## tetragonal Co<sub>3</sub>Si (I4/mmm, #139)
PBEsol results
lattice constant a: 3.525 Å
lattice constant c: 6.610 Å

## orthorhombic In<sub>2</sub>Ga<sub>5</sub>As<sub>6</sub>Sb (Imm2, #44)
r2SCAN results
lattice constant a: 4.134 Å
lattice constant b: 4.144 Å
lattice constant c: 41.13 Å

## cubic TiMnFePt (F-43m, #216)
PBEsol results
lattice constant a: 5.987 Å
density: 10.95 g/cm³
mean distance to the nearest neighbour: 2.593 Å
shortest distance between two atoms: 2.593 Å

## tetragonal ZnSe (P4<sub>2</sub>/mnm, #136)
r2SCAN results
lattice constant a: 6.888 Å
lattice constant c: 4.030 Å
density: 5.014 g/cm³
mean distance to the nearest neighbour: 2.429 Å
shortest distance between two atoms: 2.429 Å
observed: ZnSe (F-43m): density 5.27 g/cm³ (Irtran 4)

## trigonal Ti<sub>5</sub>V<sub>3</sub>Al<sub>2</sub>N<sub>6</sub> (P3m1, #156), Mn at the vanadium position (site 1 of 3), doped with 11.1% manganese
r2SCAN results
remark: doubtful
lattice constant a: 2.958 Å

## orthorhombic Mg<sub>3</sub>Cd<sub>4</sub>ZnO<sub>8</sub> (Pmm2, #25), F at the O position (next to 5 Cd and 1 Zn), doped with 12.5% fluorine
r2SCAN results
lattice constant a: 3.090 Å
lattice constant b: 6.236 Å
lattice constant c: 9.787 Å
mean distance from the doped site to its 6 nearest neighbours: 2.441 Å
change in volume per atom: 4.008 %

## tetragonal Fe<sub>3</sub>Pt<sub>2</sub>Pd<sub>2</sub>Ni<sub>3</sub> (P4mm, #99), Ag at the Pt position (next to 8 Ni and 4 Pt), doped with 12.5% silver
PBEsol results
lattice constant a: 2.646 Å
lattice constant c: 18.05 Å
mean distance from the doped site to its 12 nearest neighbours: 2.655 Å
change in volume per atom: 0.218 %

## tetragonal Ti<sub>2</sub>SiAs<sub>3</sub> (P-4m2, #115)
r2SCAN results
lattice constant a: 3.520 Å
lattice constant c: 7.814 Å